Q: What does r²SCAN give for Zr₆Sb₂N in C2/m?
A: The bulk modulus B is 129 GPa.

Q: What does r²SCAN give for Ta₄CoGe in P4/mcc?
A: The bulk modulus B is 222 GPa.